Computed values

β-Ga₂O₃ in C2/m, N interstitial (Nᵢ), charge +3, atom: O with 1 N at 1.39 Å and 1 Ga at 1.96 Å, 1.4 Å from the defect by r2SCAN ΔSCF (remark: such values missed their lab check; metastable, as the same atoms form a lower defect) => O 1s BE shift referenced to the same crystallographic site in the pristine host 3.62 eV, O 1s XPS chemical shift vs. the mean of all oxygen sites in the defect-free crystal 3.40 eV, initial-state O 1s binding-energy shift with respect to the corresponding site in the pristine crystal 3.64 eV, screening contribution to the O 1s binding-energy shift with respect to the corresponding site in the pristine crystal -0.02 eV
reaction Mo(CO)6* → Mo(CO)5* + CO* on Si-terminated tetragonal MoSi2(112) precovered with 2.4 Cl per nm², cell cross-section 1.65 nm^2 by r2SCAN+rVV10//rev-vdW-DF2 (remark: the same calculation in rev-vdW-DF2 missed its lab check on clean surfaces' barriers) => barrier height from the adsorbed reactant to the transition state 0.58 eV, reverse Ea relative to isolated adsorbed products 1.36 eV, transition-state energy referenced to the vapor-phase reactant -0.02 eV
a free-standing (110) film of 4 cation layers cut from tetragonal (P42/nmc) ZrO2, indexed on a 3.6 × 3.6 × 5.2 Å cell, in-plane lattice relaxed, with areas as cut, bare, held to its symmetry by r2SCAN+rVV10 (remark: not checked against measurements) => parent bulk phase energy with the monoclinic (P21/c) bulk set to zero 60.9 meV per cation
amorphous InGaZnO4 (cooled at 270 K/ps), O atom (bonded to 2 In and 1 Zn; 3.73 Å from the defect) at an O vacancy (charge 0; the missing O was bonded to 2 In and 1 Zn; nearest metals Zn at 1.7 Å, In at 1.8 Å, In at 2.3 Å, Ga at 3.2 Å and Ga at 3.2 Å) by r2SCAN (remark: not checked against measurements; a learned potential made the glass; with the core hole its sign may differ) => initial-state O 1s core-level binding energy shift relative to the O average in the defect-free film -0.70 eV, change in the atom's initial-state O 1s binding energy on introducing the defect -0.29 eV
the aqueous conversion of C5H9NO4 (singlet, protonated at amine N and carboxyl O) to C5H9NO4 (singlet, closed by a hydrogen bond from an acidic OH to another of its oxygens, protonated at amine N and carboxyl O), ligand, in any protonation state: L-glutamate by ωB97M-V/SMD//B3LYP-D4 with no outer waters (remark: not checked against measurements) => standard Gibbs energy change at 25 °C -6.1 kJ mol⁻¹
amorphous Ga-Zn oxide (Ga:Zn = 2:1), Zn atom (bonded to 4 O; 3.36 Å from the defect) at an O vacancy holding one H (charge +1; as H on metal; the missing O was bonded to 3 Ga; nearest metals Ga at 1.8 Å, Ga at 2.0 Å, Ga at 2.3 Å, Ga at 3.3 Å and Zn at 3.4 Å) by r2SCAN (remark: such values missed their lab check; a learned potential made the glass) => zinc-67 quadrupolar coupling C_Q -14.3 MHz, η (EFG) 0.59
acid dissociation equilibrium C₂H₄O₃ ⇌ H⁺ + C₂H₃O₃⁻ in aqueous solution, ligand, in any protonation state: glycolate by ωB97M-V/C-PCM//B3LYP-D4 with no outer waters and a literature proton hydration energy (remark: the same calculation in ωB97M-V/SMD missed its lab check) => acid ionization constant (pK_a) at 25 °C 5.2
EtSH adsorbed on hydroxylated monoclinic HfO2(-111), with 2.3 terminal OH, 2.3 bridging OH and 2.3 H2O per nm², adsorbed as the whole molecule, 0.76 per square nanometre by r2SCAN+rVV10 => distortion energy of the surface on adsorption 0.16 eV, molecular deformation energy on adsorption 0.03 eV, adsorbate-surface interaction energy E_int at the adsorbed geometry -1.16 eV, dispersion component of the adsorption energy from the nonlocal correlation functional -0.36 eV
outward diffusion of O at the Ni-terminated δ-Ni2Si(100) surface, axes b < a < c, the most weakly bound atom of an adsorbed layer of 5.7 O atoms/nm² (3 per cell), with the others left on the surface, from its most stable site 2.15 to 4.3 Å deep to that up to 2.15 Å deep by rev-vdW-DF2 + harmonic transition-state theory (remark: not checked against measurements; a whole plane shifted sideways, so it may depend on the slab's size) => decimal logarithm of the rate constant k in reciprocal seconds at 200 °C 0.3, decimal logarithm of the rate constant k in reciprocal seconds at 300 °C 2.4, decimal logarithm of the rate constant k in reciprocal seconds at 400 °C 3.9
gas-phase reaction Si(OMe)3(O2CH) → Si(OMe)3 + O2CH by a collision-limit estimate on r2SCAN-D4//PBE0-D3(BJ) (remark: not checked against measurements) => maximum possible log10 k∞ at 200 °C, k∞ in s⁻¹ -33.5, maximum possible log10 k∞ at 300 °C, k∞ in s⁻¹ -24.3, maximum possible log10 k∞ at 400 °C, k∞ in s⁻¹ -17.8
vapor-phase ligand metathesis of SiF₄ with Zn(C₂H₅)₂ giving SiF₃CH₂CH₃ and Zn(C₂H₅)F by PBE0-D3(BJ)//ωB97X-D3(BJ) (remark: not checked against measurements) => ΔH_rxn at 298 K 7.1 kJ mol⁻¹
NH₂/NH-terminated β-Si₃N₄(0001) with 6.0 NH₂ nm⁻² and 6.0 NH nm⁻², surface N atom (bonded to 2 Si, and to Si of the adsorbate; 1.4 Å below the adsorbate-free surface's top heavy atom) beside the adsorbed product of the step N-H* + N-SiH3* → (N)2SiH2* + H2 (earlier: SiH3(NiPr2) binds at N-H and loses NiPr2 as HNiPr2), at a coverage of 0.67/nm² by HSE06 ΔSCF on r2SCAN+rVV10 geometries (remark: its lab check passed, but had no case like this; the product may have lower forms) => BE(N 1s) relative to E_vac of the surface prior to adsorption (single-line experimental calibration) 400.83 eV, ΔEB(N 1s) relative to the substrate line 0.40 eV
amorphous In-Zn oxide (In:Zn = 1:3), In atom (bonded to 6 O at 2.12 to 2.26 Å), defect-free, quenched sample 4 by r2SCAN with semicore states (remark: such values missed their lab check, which had only other elements; a learned potential made the glass) => C_Q(¹¹⁵In) 177 MHz
GaP, P-site S (SP), 1×10²⁰ cm⁻³ of defects in the +1 charge state, neglecting phonon-carrier scattering by PBEsol (partly with r2SCAN force constants) + T-matrix and Boltzmann transport (remark: the same calculation in r2SCAN missed its lab check on dopants that give free carriers; the defect's scattering is probably a little low) => phonon thermal conductivity at 200 K 120 W/mK, phonon thermal conductivity at 400 K 55.1 W/mK, phonon thermal conductivity at 600 K 34.0 W/mK
regular Si-O bond near the interface of SiO2 on the polar faces of GaN, 1.3 Å into the amorphous SiO2 from interface 1, the Ga face, (0001), of GaN against SiO2, total charge 0, reaction: Si-O + HF → Si-F + H-O by HISS (remark: one path at one site in one model; not checked against measurements) => initial-state energy relative to the isolated neutral site and gas-phase HF -0.58 eV, apparent activation energy relative to the separated neutral site and gas-phase HF 1.37 eV, FS energy referenced to the separated reactants, neutral site and gas-phase HF -1.01 eV
F-exchanged α-cristobalite SiO₂(101) (initially 4.9 single silanols per nm², 2.5 OH per nm² replaced by F), 1.63 nm^2 surface supercell by r2SCAN+rVV10 => number of broken back bonds per cell 0.0